Relaxed structures from a DFT study of these cases:
- an As vacancy with added O near the interface of Al2O3 on Ga-terminated GaAs(001)
- an As vacancy near the interface of Al2O3 on Ga-terminated GaAs(001)

They can include metastable forms and reference structures, such as a clean host or a free molecule. Learned potentials proposed many of the starting structures, and made any amorphous part.

A periodic cell (Al56As47Ga56H2O96, charge +1), relaxed in r2SCAN:
257
Lattice="11.3358 0 0 0 11.3358 0 -0.0466 0.1965 31.2178" pbc="T T T"
Ga 8.661 8.705 0.17
Ga 2.572 8.834 0.248
Ga 8.161 2.747 0.273
O 1.742 4.111 0.253
Ga 5.787 5.517 0.333
Ga 0.124 11.271 0.318
Ga 5.264 0.486 0.494
Ga 2.863 2.921 0.984
As 9.802 4.311 1.399
As 1.246 7.175 1.487
As 7.046 7.292 1.494
As 4.087 10.085 1.718
As 9.876 10.087 1.745
As 1.322 1.364 1.917
As 6.946 1.484 1.89
As 4.353 4.47 1.965
Ga 8.443 5.772 2.921
Ga 11.21 2.997 3
Ga 2.679 5.874 3.047
Ga 5.595 8.641 3.013
Ga 11.279 8.566 3.055
Ga 8.431 0.073 3.207
Ga 2.765 0.047 3.303
Ga 5.686 3.001 3.339
As 9.822 1.603 4.515
As 1.304 4.392 4.466
As 9.825 7.167 4.455
As 4.139 7.272 4.473
As 4.175 1.554 4.623
As 7.112 4.477 4.578
As 1.295 9.967 4.591
As 6.97 10.005 4.553
Ga 11.231 0.145 5.915
Ga 2.713 2.996 5.947
Ga 11.243 5.799 5.914
Ga 5.569 5.856 5.896
Ga 8.419 8.582 5.916
Ga 5.59 0.134 6.002
Ga 8.452 3.002 5.979
Ga 2.758 8.627 5.982
As 4.158 4.435 7.328
As 9.82 10.052 7.329
As 1.297 1.558 7.36
As 7.005 1.596 7.381
As 9.846 4.409 7.394
As 1.318 7.218 7.37
As 6.972 7.231 7.371
As 4.141 10.069 7.404
Ga 8.421 0.143 8.746
Ga 2.702 0.153 8.8
Ga 5.562 3.032 8.769
Ga 11.231 2.971 8.79
Ga 2.756 5.831 8.77
Ga 8.392 5.813 8.78
Ga 5.574 8.666 8.792
Ga 11.245 8.666 8.774
As 9.801 1.547 10.21
As 4.138 1.602 10.163
As 1.326 4.409 10.153
As 6.967 4.445 10.245
As 4.139 7.275 10.219
As 9.805 7.251 10.182
As 7.007 10.093 10.175
As 1.283 10.081 10.267
Ga 5.579 0.194 11.538
Ga 11.252 5.829 11.545
Ga 2.705 3.003 11.567
Ga 8.366 2.953 11.608
Ga 8.402 8.671 11.598
Ga 11.176 0.164 11.696
Ga 5.569 5.924 11.664
Ga 2.731 8.668 11.68
As 9.851 4.377 12.929
As 1.314 1.611 13.033
As 4.094 4.458 12.953
As 4.205 10.173 13.009
As 6.899 1.578 13.06
As 1.257 7.22 13.054
As 6.965 7.424 13.125
As 9.706 10.059 13.137
Ga 8.428 5.821 14.228
Ga 2.807 0.25 14.407
Ga 5.417 3.041 14.383
Ga 11.211 3.006 14.437
Ga 2.762 5.85 14.43
Ga 11.279 8.736 14.483
Ga 8.114 11.369 14.543
Ga 5.629 9.012 14.634
As 6.967 4.483 15.575
O 6.692 10.5 15.633
As 9.786 1.444 15.794
As 9.911 7.007 15.789
As 4.085 7.391 15.833
As 1.566 10.024 15.777
As 1.4 4.309 15.932
As 4.085 1.689 15.961
Ga 8.223 2.922 16.863
Ga 0.168 0.173 17.003
Ga 5.85 0.368 16.98
Ga 5.559 5.878 16.975
Ga 0.262 5.923 17.341
Ga 2.37 2.697 17.618
Ga 8.447 7.366 17.574
Ga 2.695 8.555 17.65
O 7.029 1.703 17.792
O 6.701 7.146 17.943
O 0.973 7.632 17.902
H 4.912 4.861 17.964
O 1.268 1.209 18.197
O 8.706 3.7 18.442
O 11.193 10.327 18.443
O 4.963 11.076 18.494
O 4.352 8.275 18.65
O 11.285 5.029 18.926
Al 11.205 8.628 18.871
O 2.836 3.861 18.995
O 9.574 7.784 18.99
O 2.382 9.947 19.166
Al 7.567 2.358 19.45
Al 5.851 7.552 19.571
Al 1.147 11.245 19.556
Al 10.055 3.821 19.677
Al 4.07 9.64 19.766
Al 5.265 0.702 19.912
O 6.412 3.719 20.031
Al 4.407 3.985 20.075
O 6.961 0.695 20.249
O 9.168 2.241 20.243
Al 1.407 4.699 20.15
O 4.961 5.99 20.234
O 1.909 6.548 20.299
O 0.369 3.118 20.367
O 7.39 6.825 20.377
O 6.127 9.223 20.43
O 4.392 2.142 20.544
O 0.076 8.581 20.642
Al 8.908 7.61 20.683
Al 7.263 5.111 20.808
O 10.933 11.252 20.771
O 9.083 4.848 20.877
O 1.9 0.833 21
Al 3.499 6.63 21.047
O 4.343 10.966 21.03
O 8.785 9.318 21.105
O 3.882 8.384 21.153
Al 7.363 10.457 21.189
Al 9.762 1.095 21.343
O 3.117 4.59 21.276
Al 0.621 7.028 21.45
Al 10.45 9.775 21.606
Al 3.488 1.083 21.713
Al 0.936 2.152 21.692
O 0.344 5.247 21.673
O 9.926 7.084 22.09
O 8.576 0.213 22.203
Al 5.076 9.183 22.254
Al 10.03 5.196 22.422
O 6.782 5.143 22.518
O 10.782 1.802 22.622
O 2.153 2.74 22.844
O 6.489 10.278 22.818
O 3.562 6.515 22.913
Al 2.981 4.442 23.046
O 6.088 7.805 23.032
O 1.076 7.632 23.057
O 6.688 2.066 23.253
O 9.044 3.805 23.325
Al 5.409 6.122 23.328
O 10.783 9.669 23.335
O 4.023 0.787 23.375
Al 7.253 3.743 23.523
O 4.643 4.339 23.61
O 3.757 9.36 23.579
Al 7.678 0.307 23.749
Al 2.674 7.88 23.824
Al 10.678 7.566 23.865
Al 9.867 2.41 24.016
O 10.662 5.771 24.051
Al 7.174 8.805 24.102
O 1.523 0.658 24.279
Al 5.341 1.561 24.255
Al 3.102 10.86 24.423
O 8.274 10.147 24.548
Al 0.41 10.641 24.486
Al 1.557 2.552 24.626
O 2.048 4.423 24.586
O 8.798 7.769 24.693
O 8.773 1.353 24.841
O 11.173 3.044 24.98
O 1.796 9.647 25.004
O 5.301 6.248 25.079
O 6.438 0.455 25.198
O 6.821 4.175 25.162
Al 5.008 4.411 25.405
Al 10.882 4.761 25.435
O 4.669 2.602 25.482
O 2.352 7.153 25.5
Al 9.505 9.359 25.513
O 11.042 8.148 25.588
O 6.125 8.923 25.617
O 10.632 10.755 25.835
O 4.006 11.369 25.899
Al 2.259 5.431 26.052
Al 1.357 8.441 26.247
O 9.395 5.106 26.348
Al 5.85 7.303 26.341
Al 7.8 1.126 26.423
O 2.037 2.276 26.385
Al 5.659 10.494 26.372
Al 8.961 7.072 26.52
Al 3.709 1.694 26.594
Al 7.605 4.543 26.723
O 3.775 4.82 26.659
O 0.637 5.202 26.766
O 7.337 6.478 26.819
O 7.933 2.758 27.042
O 8.878 8.891 27.098
O 4.613 7.215 27.586
Al 10.549 11.076 27.565
O 6.689 11.469 27.609
O 9.083 0.669 27.811
Al 0.87 2.29 27.785
O 6.058 4.502 27.813
O 2.094 9.006 27.769
O 4.825 9.822 27.845
O 0.709 0.544 28.034
O 10.677 3.146 28.004
O 9.94 6.899 28.013
Al 10.395 5.156 28.123
O 4.357 1.653 28.208
Al 4.513 5.518 28.266
Al 9.018 2.634 28.44
Al 3.749 8.516 28.404
O 11.012 9.685 28.521
O 8.629 4.494 28.762
Al 9.657 8.537 28.775
Al 4.828 11.291 28.782
Al 1.428 10.345 28.932
O 1.871 2.84 29.125
O 3.017 5.402 29.096
Al 7.692 11.445 29.225
Al 6.954 4.85 29.303
O 3.027 11.285 29.307
Al 3.146 1.717 29.533
O 0.092 5.34 29.6
O 5.68 6.026 29.734
O 8.422 9.833 29.714
Al 1.713 4.582 29.792
O 8.28 1.838 29.89
O 3.521 8.488 30.086
O 6.008 11.443 30.092
H 10.774 0.97 30.395
O 9.78 7.726 30.485
O 1.168 10.152 30.719
O 6.903 4.233 30.944
O 3.945 1.989 31.056
Ga 10.856 6.263 31.152

A periodic cell (Al56As47Ga56H2O96, net moment 1 μB), relaxed in r2SCAN:
257
Lattice="11.3358 0 0 0 11.3358 0 -0.0466 0.1965 31.2178" pbc="T T T"
Ga 8.675 8.688 0.168
Ga 2.583 8.81 0.24
Ga 8.171 2.736 0.268
O 1.736 4.074 0.264
Ga 5.802 5.497 0.328
Ga 0.142 11.246 0.318
Ga 5.278 0.462 0.5
Ga 2.873 2.894 0.993
As 9.825 4.283 1.387
As 1.27 7.142 1.477
As 7.074 7.257 1.49
As 4.112 10.044 1.709
As 9.906 10.05 1.743
As 1.348 1.321 1.921
As 6.975 1.452 1.882
As 4.379 4.434 1.96
Ga 8.471 5.732 2.919
Ga 11.232 2.956 2.991
Ga 2.704 5.835 3.039
Ga 5.62 8.595 3.004
Ga 11.307 8.525 3.054
Ga 8.462 0.037 3.198
Ga 5.713 2.959 3.335
Ga 2.797 11.335 3.301
As 1.339 4.34 4.448
As 9.861 7.117 4.448
As 9.86 1.554 4.508
As 4.175 7.218 4.463
As 7.011 9.951 4.527
As 4.217 1.497 4.616
As 7.148 4.425 4.571
As 1.335 9.912 4.587
Ga 11.274 0.092 5.911
Ga 2.749 2.938 5.934
Ga 11.281 5.738 5.902
Ga 5.603 5.795 5.893
Ga 8.455 8.533 5.906
Ga 5.642 0.064 5.984
Ga 8.492 2.946 5.976
Ga 2.798 8.564 5.978
As 1.351 1.495 7.35
As 4.201 4.357 7.317
As 9.864 9.993 7.314
As 7.061 1.513 7.361
As 9.9 4.343 7.382
As 1.363 7.142 7.354
As 7.018 7.169 7.351
As 4.206 9.992 7.382
Ga 5.606 2.927 8.745
Ga 2.78 0.079 8.771
Ga 8.49 0.089 8.756
Ga 11.287 2.905 8.79
Ga 2.791 5.744 8.764
Ga 8.442 5.751 8.76
Ga 5.621 8.581 8.793
Ga 11.285 8.591 8.751
As 4.202 1.502 10.164
As 9.883 1.486 10.222
As 1.384 4.322 10.167
As 7.032 4.328 10.176
As 4.183 7.17 10.205
As 9.861 7.174 10.164
As 1.354 10.005 10.198
As 7.069 10.015 10.153
Ga 5.68 0.111 11.549
Ga 2.771 2.896 11.583
Ga 8.429 2.896 11.618
Ga 5.6 5.725 11.591
Ga 11.306 5.759 11.552
Ga 2.739 8.572 11.634
Ga 8.485 8.63 11.581
Ga 11.308 0.09 11.671
As 4.163 4.304 12.988
As 9.912 4.333 12.954
As 7.053 7.194 12.97
As 4.23 10.067 12.957
As 1.424 1.51 13.081
As 7.007 1.495 13.053
As 1.323 7.125 13.059
As 9.881 9.986 13.062
Ga 5.263 8.281 14.193
Ga 8.516 5.77 14.323
Ga 5.507 2.883 14.442
Ga 11.301 2.966 14.444
Ga 2.76 5.667 14.442
Ga 2.946 0.15 14.497
Ga 11.289 8.585 14.513
Ga 8.35 11.299 14.493
As 7.019 4.404 15.593
As 9.885 1.453 15.766
As 1.593 9.952 15.784
As 4.006 7.172 15.892
As 9.728 7.198 15.899
As 1.361 4.31 15.98
As 4.341 1.441 16.075
Ga 8.275 2.849 16.893
Ga 0.237 0.194 16.971
Ga 5.69 5.844 17.023
O 7.394 10.023 17.247
Ga 0.106 6.016 17.331
Ga 8.079 8.337 17.441
Ga 6.196 11.396 17.399
Ga 2.469 2.669 17.596
Ga 2.602 8.641 17.741
O 7.104 1.69 17.898
O 6.649 7.223 17.938
O 0.882 7.703 17.925
H 5.034 4.836 18.027
O 1.32 1.23 18.184
O 11.187 10.422 18.435
O 8.723 3.682 18.455
O 4.263 8.347 18.663
O 4.866 11.143 18.7
Al 11.071 8.721 18.829
O 11.252 5.092 18.927
O 9.397 8.059 18.887
O 2.862 3.867 18.986
O 2.339 9.998 19.235
Al 7.568 2.409 19.502
Al 5.809 7.593 19.538
Al 1.123 11.296 19.564
Al 10.037 3.87 19.68
Al 4.045 9.727 19.806
Al 5.207 0.771 20.1
O 6.395 3.757 20.063
Al 4.389 4.031 20.087
Al 1.389 4.747 20.119
O 4.92 6.039 20.236
O 6.919 0.742 20.334
O 9.145 2.302 20.327
O 0.353 3.165 20.34
O 1.881 6.59 20.281
O 7.338 6.885 20.392
O 6.054 9.273 20.462
Al 8.868 7.68 20.59
O -0.013 8.6 20.601
O 4.354 2.215 20.688
Al 7.239 5.176 20.802
O 10.898 11.268 20.787
O 9.051 4.899 20.866
O 1.857 0.883 21.009
Al 3.463 6.685 21.041
O 3.818 8.434 21.187
O 8.726 9.348 21.159
Al 7.328 10.488 21.213
O 4.28 11.009 21.189
O 3.073 4.636 21.27
Al 9.745 1.116 21.368
Al 0.574 7.066 21.411
Al 10.401 9.791 21.609
Al 0.905 2.214 21.672
O 0.317 5.28 21.66
Al 3.393 1.172 21.829
O 9.893 7.122 22.052
O 8.57 0.237 22.239
Al 5.024 9.253 22.26
Al 9.999 5.25 22.398
O 6.761 5.185 22.521
O 10.779 1.843 22.628
O 2.171 2.733 22.827
O 3.543 6.53 22.916
O 6.47 10.315 22.853
Al 2.977 4.478 23.032
O 1.055 7.671 23.024
O 6.043 7.853 23.04
O 6.679 2.096 23.266
O 9.029 3.843 23.322
Al 5.394 6.166 23.322
O 10.753 9.678 23.342
O 3.989 0.837 23.469
Al 7.239 3.78 23.509
O 4.629 4.354 23.616
O 3.732 9.388 23.622
Al 7.662 0.337 23.765
Al 10.654 7.608 23.835
Al 2.653 7.901 23.798
Al 9.85 2.446 24.012
O 10.641 5.812 24.034
Al 7.145 8.847 24.089
O 1.495 0.68 24.291
Al 5.34 1.608 24.279
Al 0.383 10.662 24.484
Al 3.083 10.88 24.471
Al 1.546 2.562 24.621
O 2.032 4.433 24.567
O 8.248 10.18 24.578
O 8.777 7.798 24.686
O 8.766 1.385 24.849
O 11.165 3.073 24.973
O 1.762 9.681 25.03
O 5.298 6.268 25.078
O 6.424 0.488 25.219
O 6.818 4.197 25.157
Al 5.005 4.44 25.405
Al 10.877 4.793 25.408
O 4.684 2.634 25.524
O 2.331 7.171 25.478
Al 9.484 9.373 25.512
O 11.021 8.155 25.583
O 6.116 8.942 25.624
O 10.609 10.769 25.836
Al 2.251 5.45 26.026
O 3.99 11.38 25.953
Al 1.337 8.45 26.241
O 9.395 5.116 26.338
Al 5.855 7.319 26.339
Al 7.797 1.142 26.427
O 2.037 2.295 26.385
Al 5.654 10.509 26.378
Al 8.967 7.085 26.506
Al 3.711 1.717 26.614
Al 7.606 4.557 26.711
O 3.76 4.85 26.655
O 0.631 5.223 26.749
O 7.342 6.49 26.816
O 7.93 2.773 27.049
O 8.876 8.897 27.104
O 4.617 7.217 27.588
Al 10.546 11.078 27.564
O 6.686 11.481 27.621
O 9.082 0.674 27.813
Al 0.872 2.288 27.782
O 6.061 4.514 27.807
O 2.095 9 27.764
O 4.84 9.822 27.859
O 0.71 0.543 28.028
O 10.684 3.15 27.999
O 9.95 6.903 28.002
Al 10.411 5.162 28.106
O 4.362 1.669 28.228
Al 4.521 5.522 28.267
Al 9.023 2.645 28.439
Al 3.755 8.522 28.398
O 11.015 9.686 28.515
O 8.644 4.503 28.764
Al 9.663 8.535 28.769
Al 4.844 11.302 28.778
Al 1.433 10.34 28.922
O 1.868 2.824 29.132
O 3.055 5.36 29.139
Al 7.702 11.444 29.225
Al 6.966 4.852 29.296
O 3.033 11.279 29.299
Al 3.147 1.706 29.544
O 0.114 5.337 29.588
O 5.703 6.034 29.734
O 8.433 9.83 29.719
Al 1.725 4.562 29.805
O 8.294 1.837 29.887
O 3.526 8.462 30.078
O 6.02 11.438 30.094
H 10.787 0.951 30.402
O 9.793 7.714 30.476
O 1.182 10.13 30.708
O 6.908 4.213 30.93
O 3.951 1.961 31.066
Ga 10.868 6.25 31.143

A periodic cell (Al56As47Ga56H2O96, charge -1), relaxed in r2SCAN:
257
Lattice="11.3358 0 0 0 11.3358 0 -0.0466 0.1965 31.2178" pbc="T T T"
Ga 8.66 8.696 0.162
Ga 2.576 8.821 0.233
Ga 8.159 2.74 0.267
O 1.72 4.081 0.252
Ga 5.789 5.507 0.326
Ga 0.128 11.257 0.315
Ga 5.262 0.47 0.484
Ga 2.856 2.901 0.981
As 9.806 4.295 1.388
As 1.252 7.159 1.475
As 7.052 7.272 1.491
As 4.093 10.061 1.707
As 9.881 10.066 1.74
As 1.325 1.338 1.919
As 6.949 1.463 1.879
As 4.354 4.448 1.954
Ga 8.447 5.746 2.922
Ga 11.207 2.971 2.999
Ga 2.679 5.848 3.044
Ga 5.595 8.611 3.011
Ga 11.28 8.539 3.054
Ga 8.431 0.049 3.203
Ga 5.683 2.972 3.333
Ga 2.769 11.35 3.302
As 9.831 7.135 4.449
As 9.824 1.572 4.513
As 1.306 4.36 4.457
As 4.141 7.238 4.469
As 6.973 9.972 4.539
As 4.18 1.518 4.617
As 7.114 4.443 4.571
As 1.3 9.931 4.587
Ga 11.233 0.106 5.92
Ga 2.711 2.955 5.946
Ga 5.569 5.812 5.901
Ga 11.243 5.758 5.919
Ga 8.42 8.55 5.913
Ga 5.591 0.088 6.001
Ga 8.451 2.965 5.985
Ga 2.756 8.584 5.989
As 4.159 4.381 7.323
As 9.82 10.01 7.322
As 1.302 1.515 7.356
As 7.012 1.539 7.37
As 9.851 4.367 7.394
As 1.318 7.17 7.367
As 6.979 7.191 7.357
As 4.143 10.023 7.399
Ga 2.702 0.1 8.811
Ga 8.434 0.105 8.764
Ga 11.233 2.92 8.803
Ga 5.557 2.954 8.766
Ga 2.752 5.773 8.776
Ga 8.396 5.779 8.787
Ga 5.576 8.612 8.794
Ga 11.233 8.613 8.781
As 4.147 1.523 10.176
As 9.814 1.501 10.225
As 1.331 4.349 10.157
As 6.973 4.367 10.198
As 4.143 7.215 10.203
As 9.804 7.207 10.197
As 7.015 10.037 10.167
As 1.262 10.036 10.252
Ga 5.618 0.127 11.572
Ga 2.705 2.924 11.583
Ga 8.371 2.923 11.624
Ga 5.558 5.797 11.619
Ga 11.262 5.776 11.569
Ga 8.412 8.658 11.631
Ga 11.165 0.095 11.743
Ga 2.7 8.605 11.654
As 9.856 4.342 12.947
As 4.085 4.377 12.954
As 1.278 7.165 13.046
As 7.007 7.231 13.035
As 4.178 10.095 12.992
As 1.332 1.536 13.056
As 6.931 1.542 13.052
As 9.717 10.012 13.19
Ga 5.295 8.414 14.328
Ga 5.436 2.985 14.398
Ga 8.552 5.828 14.364
Ga 2.835 0.19 14.478
Ga 11.231 2.973 14.451
Ga 2.689 5.705 14.452
Ga 11.216 8.549 14.549
Ga 8.163 11.408 14.622
As 6.993 4.437 15.56
O 6.846 10.764 15.741
As 9.839 1.457 15.816
As 1.553 9.947 15.763
As 4.003 7.144 15.915
As 4.1 1.664 15.995
As 1.276 4.328 15.973
As 9.742 7.194 15.96
Ga 8.243 2.914 16.887
Ga 0.196 0.141 17.005
Ga 5.94 0.391 17.028
Ga 5.677 5.787 17.082
Ga 0.069 6.027 17.36
Ga 2.341 2.724 17.586
Ga 8.058 8.558 17.612
Ga 2.665 8.588 17.676
O 7.02 1.774 17.863
O 0.987 7.661 17.927
H 4.988 4.694 18.012
O 6.663 7.077 17.975
O 1.273 1.22 18.191
O 8.739 3.676 18.467
O 11.221 10.345 18.471
O 4.985 11.099 18.522
O 4.312 8.3 18.643
O 11.294 5.027 18.925
Al 11.198 8.633 18.906
O 2.81 3.876 18.981
O 9.696 7.727 19.029
O 2.412 10.01 19.169
Al 7.586 2.414 19.486
Al 5.861 7.54 19.521
Al 1.156 11.261 19.557
Al 10.063 3.86 19.691
Al 4.098 9.685 19.745
Al 5.294 0.737 19.92
Al 4.411 4.034 20.022
O 6.436 3.758 20.075
Al 1.41 4.718 20.122
O 4.94 6.013 20.225
O 6.982 0.714 20.286
O 9.152 2.31 20.341
O 1.9 6.566 20.292
O 0.36 3.137 20.383
O 4.404 2.175 20.533
O 7.363 6.879 20.45
O 6.084 9.238 20.455
Al 8.934 7.606 20.601
O 0.178 8.672 20.684
Al 7.275 5.165 20.814
O 10.933 11.292 20.79
O 9.092 4.904 20.89
O 1.907 0.857 21.012
Al 3.489 6.673 21.02
O 8.792 9.319 21.104
O 4.366 10.999 21.051
O 3.838 8.423 21.162
Al 7.377 10.454 21.167
O 3.115 4.602 21.256
Al 9.761 1.116 21.366
Al 0.619 7.068 21.438
Al 10.454 9.792 21.597
Al 3.503 1.111 21.692
Al 0.933 2.168 21.693
O 0.368 5.27 21.691
O 9.972 7.129 22.074
O 8.595 0.209 22.226
Al 5.074 9.214 22.214
Al 10.05 5.242 22.411
O 6.781 5.17 22.533
O 10.793 1.811 22.653
O 6.504 10.289 22.826
O 2.136 2.775 22.851
O 3.563 6.527 22.901
Al 2.965 4.473 23.016
O 6.062 7.832 23.041
O 1.09 7.651 23.066
O 6.699 2.09 23.249
O 9.054 3.838 23.34
Al 5.403 6.145 23.308
O 4.015 0.83 23.376
O 10.765 9.68 23.351
Al 7.264 3.769 23.511
O 4.624 4.349 23.604
O 3.761 9.393 23.583
Al 7.673 0.325 23.74
Al 10.693 7.606 23.836
Al 2.693 7.9 23.792
Al 9.867 2.436 24.021
O 10.655 5.81 24.058
Al 7.157 8.845 24.077
Al 5.339 1.604 24.236
O 1.521 0.686 24.284
Al 3.098 10.889 24.409
Al 0.404 10.671 24.475
Al 1.553 2.579 24.613
O 2.042 4.455 24.581
O 8.252 10.181 24.583
O 8.791 7.798 24.688
O 8.767 1.381 24.847
O 11.172 3.067 24.997
O 1.789 9.686 25.007
O 5.295 6.258 25.069
O 6.423 0.488 25.195
O 6.813 4.183 25.157
Al 4.995 4.431 25.382
Al 10.888 4.788 25.423
O 4.67 2.624 25.486
O 2.369 7.183 25.491
Al 9.505 9.377 25.494
O 11.041 8.161 25.588
O 6.118 8.939 25.612
O 10.629 10.775 25.832
O 3.995 11.384 25.901
Al 2.263 5.461 26.032
Al 1.36 8.463 26.222
Al 5.852 7.317 26.323
Al 5.649 10.512 26.347
Al 7.792 1.145 26.41
O 2.038 2.297 26.38
O 9.399 5.112 26.351
Al 8.968 7.093 26.497
Al 3.707 1.709 26.584
Al 7.602 4.558 26.704
O 3.773 4.844 26.66
O 0.641 5.228 26.764
O 7.343 6.492 26.803
O 7.931 2.774 27.049
O 8.889 8.91 27.094
O 4.622 7.223 27.585
Al 10.543 11.08 27.558
O 6.675 11.487 27.606
O 9.074 0.672 27.811
Al 0.87 2.295 27.77
O 6.073 4.517 27.818
O 2.093 9.014 27.758
O 4.828 9.833 27.832
O 0.704 0.552 28.028
O 10.682 3.152 28.003
O 9.938 6.908 28.004
Al 10.405 5.169 28.108
O 4.358 1.672 28.2
Al 4.53 5.526 28.263
Al 9.021 2.648 28.439
Al 3.752 8.53 28.386
O 11.011 9.697 28.526
O 8.652 4.503 28.784
Al 9.659 8.543 28.762
Al 4.847 11.311 28.753
Al 1.43 10.352 28.917
O 1.868 2.836 29.12
O 3.069 5.364 29.146
Al 7.698 11.45 29.21
Al 6.974 4.864 29.302
O 3.035 11.288 29.286
Al 3.148 1.716 29.521
O 0.114 5.353 29.585
O 5.712 6.051 29.734
O 8.419 9.833 29.711
Al 1.724 4.572 29.794
O 8.287 1.839 29.886
O 3.518 8.476 30.068
O 6.011 11.447 30.081
H 10.774 0.961 30.399
O 9.782 7.723 30.475
O 1.181 10.15 30.706
O 6.895 4.219 30.934
O 3.939 1.973 31.051
Ga 10.86 6.257 31.141
